First-principles data

Compound & Case & Functional & Remark & E_vac − E_CBM [eV] \\
\hline
scandium chloride (ScCl3) & nanosheet & DFT (PBEsol) & - & 4.22 \\
Pb2SSe & nanosheet & HSE06@PBE & doubtful & 2.86 \\
In2BiSbSe3Te3 & nanosheet & DFT (PBEsol) & doubtful & 5.10 \\
ZrSSe & sheet, +1.5% biaxial strain in its plane & WC & doubtful & 5.10 \\
GeSb2S4 & nanosheet, +0.5% equibiaxial in-plane strain & r2SCAN meta-GGA & doubtful & 4.87 \\
Bi2AsSb3Se4Te5 & nanosheet, uniaxial ε = +2.4% along the shortest lattice translation & DFT-LDA & doubtful & 4.83 \\
WSTe & nanosheet, -1% equibiaxial in-plane strain & DFT (PBE) & doubtful & 3.01 \\
MoS2 & sheet, +3% uniaxial strain along a shortest lattice vector, other dimensions held & HSE06 hybrid DFT & - & 4.51 \\
Sn2Ge2P2IBr & sheet & r²SCAN+D3(BJ) & doubtful & 4.22 \\
antimony telluride (Sb2Te3) & nanosheet, uniaxial ΔL/L_0 = +4% along the in-plane direction orthogonal to a shortest lattice vector & r²SCAN+D4 & - & 3.95 \\
Mo2SSe3 & nanosheet, uniaxial ε = +4% along the shortest lattice translation & r2SCAN meta-GGA & doubtful & 4.15 \\
SnAsSe3 & nanosheet, uniaxial ΔL/L_0 = +2.4% along the in-plane direction orthogonal to a shortest lattice vector & r2SCAN meta-GGA & - & 4.53 \\
Bi3SbSe6 & nanosheet & DFT (PBE) & - & 4.74 \\
CdMnCl4 & sheet, -2% uniaxial strain in its plane, at right angles to a shortest lattice vector & DFT (PBEsol) & - & 4.33 \\
Sb2Se2Te & nanosheet, +4.5% equibiaxial in-plane strain & DFT (PBE) & doubtful & 4.97 \\
tin diselenide (SnSe2) & nanosheet & DFT (PBE) & - & 5.25 \\